Simulation summary

Calculations on a nanosheet of hexagonal Ga1 In1 S2 in P6_3mc, #186 (1L) with PBE+D3(BJ) yield a cleavage energy of 0.3 J/m2. Calculations on a nanosheet of monoclinic In6 S1 Se4 Te1 in Cm, #8 (1L) with PET-OMat-S+D3(BJ) (machine-learned potential) yield a cleavage energy of 0.5 J/m2. With rVV10, we obtain for a sheet of MnPS3 in C2/m (2 layers) (remark: not the ground state) a cleavage energy of 0.3 J/m2. Calculations on a nanosheet of monoclinic Ge2 Se1 Te1 in P2_1/m, #11 (2-layer slab) with rev-vdW-DF2 (remark: doubtful: the cells may differ in a second way, such as a distortion that only some of them made, so their differences needn't come from the stated change) yield a cleavage energy of 0.5 J/m2. Calculations on a nanosheet of trigonal Mo2 O8 Zr1 in P-3m1, #164 (1L) with PBE+D3(BJ) yield a cleavage energy of 0.5 J/m2. With PBE+D3(BJ), we obtain for a nanosheet of tetragonal Bi1 Ca1 F1 S2 in P4/nmm, #129 (2-layer slab) a cleavage energy of 0.7 J/m2. With PET-OMat-S+D3(BJ) (machine-learned potential), we obtain for a nanosheet of orthorhombic O1 Sn1 in Pmn2_1, #31 (2-layer slab) a cleavage energy of 0.4 J/m2. With MACE-MPA-0+D3(BJ) (machine-learned potential), we obtain for a nanosheet of orthorhombic Hf1 Te5 in Cmcm, #63 (2-layer slab) a cleavage energy of 0.4 J/m2. Calculations on a nanosheet of monoclinic Mo1 S2 Te2 W1 in Cm, #8 (2-layer slab) with PET-MAD-S 1.6+D3(BJ) (machine-learned potential) yield a cleavage energy of 0.5 J/m2. Calculations on a sheet of WMoO6 in Pmc21 (1 layer) with rev-vdW-DF2 yield a cleavage energy of 0.3 J/m2. Calculations on a nanosheet of monoclinic Ga2 Se1 Te1 in Cm, #8 (2-layer slab) with PBE+D3(BJ) yield a cleavage energy of 0.3 J/m2. With PBE+D3(BJ), we obtain for a sheet of MgZnAsCl in P3m1 (1 layer) a cleavage energy of 0.3 J/m2.